First-principles data

MgIrRhAl [F4̄3m, No. 216], biaxial ε∥ = +1%, (001) plane by r2SCAN → mass density 10.26 g/cm³, average nearest-neighbor distance 2.631 Å, shortest center-to-vertex distance in the Rh coordination polyhedron 2.631 Å, distance from rhodium to the furthest atom in its first coordination sphere 2.631 Å, perpendicular strain ε⊥ along the (001) normal -0.688 %
Li₂TeF₆ [P312, No. 149] by HSE06 → mass density 3.852 g/cm³, average nearest-neighbor distance 2.064 Å
Bi2SnO5 [Cmc21] by r2SCAN → mass density 8.061 g/cm³, average nearest-neighbor distance 2.056 Å, a 16.61 Å, cell parameter along the b axis 5.577 Å, c-axis length 5.484 Å, mean bond length between the Sn site and its 4 nearest neighbours 1.965 Å
Sn₆SSe₄Te [P3m1, No. 156] by r2SCAN → mass density 5.856 g/cm³, average nearest-neighbor distance 2.900 Å, a 4.260 Å, avg. 1NN shell distance (Sn site) 3.026 Å
Al₂Se₃ (aluminum selenide) [Pna2₁, No. 33] by r2SCAN → mass density 4.382 g/cm³, average nearest-neighbor distance 2.411 Å, a 6.564 Å, cell parameter along the b axis 11.02 Å, c-axis length 12.19 Å, avg. 1NN shell distance (Se site) 2.579 Å [experiment: Al2Se3 (α): density = 3.91 g/cm³]
BaScSnF [P4/nmm] by r2SCAN → mass density 4.796 g/cm³, average nearest-neighbor distance 2.808 Å, a 4.824 Å, c-axis length 9.523 Å, mean bond length between the Sn site and its 4 nearest neighbours 2.909 Å
CsVS2O8 [C2/m] by r2SCAN → mass density 3.370 g/cm³, average nearest-neighbor distance 1.651 Å, a 8.314 Å, cell parameter along the b axis 5.185 Å, c-axis length 8.631 Å, β (conventional cell) 95.21 degrees
SnPtS4 [Pma2] by HSE06 → mass density 5.583 g/cm³, average nearest-neighbor distance 2.419 Å, a 7.203 Å, cell parameter along the b axis 10.12 Å, c-axis length 7.212 Å
Ti₂Nb₂B₃ [R3̄m, No. 166] by r2SCAN → mass density 5.702 g/cm³, average nearest-neighbor distance 2.240 Å, a 3.249 Å, mean bond length between the B site and its 6 nearest neighbours 2.262 Å
HgSe (mercury selenide) [R3m, No. 160] by r2SCAN → mass density 7.811 g/cm³, average nearest-neighbor distance 2.682 Å, a 4.380 Å, c-axis length 42.92 Å, mean bond length between the Hg site and its 4 nearest neighbours 2.682 Å [experiment: HgSe (F-43m): density = 8.38 g/cm³]
Li₇Ni₂ [P3̄1m, No. 162] by r2SCAN → mass density 2.134 g/cm³, average nearest-neighbor distance 2.581 Å, a 4.700 Å, c-axis length 6.752 Å, mean bond length between the Ni site and its 12 nearest neighbours 2.644 Å
Mn₃Fe₂IrSi₆ [C2/m, No. 12] by r2SCAN → mass density 8.136 g/cm³, average nearest-neighbor distance 2.366 Å, a 7.910 Å, cell parameter along the b axis 5.581 Å, c-axis length 6.220 Å, β (conventional cell) 108.7 degrees
Ni₃GeTe₄ [I4̄2m, No. 121] by r2SCAN → mass density 6.472 g/cm³, average nearest-neighbor distance 2.485 Å, a 5.798 Å, c-axis length 11.59 Å, mean bond length between the Ni site and its 4 nearest neighbours 2.459 Å
AgCuIn₄ [C2/m, No. 12] by r2SCAN → mass density 8.191 g/cm³, average nearest-neighbor distance 2.879 Å, a 14.13 Å, cell parameter along the b axis 3.237 Å, c-axis length 6.225 Å, β (conventional cell) 116.0 degrees
CdCu₃S₃Se [Pmm2, No. 25] by r2SCAN → mass density 5.013 g/cm³, average nearest-neighbor distance 2.291 Å, a 3.826 Å, cell parameter along the b axis 3.844 Å, c-axis length 10.77 Å, mean bond length between the Cu site and its 4 nearest neighbours 2.291 Å
Na₂LiWO₃H₃ [R3, No. 146] by r2SCAN → mass density 3.919 g/cm³, average nearest-neighbor distance 1.937 Å, a 5.462 Å, c-axis length 14.16 Å, mean bond length between the H site and its 7 nearest neighbours 2.248 Å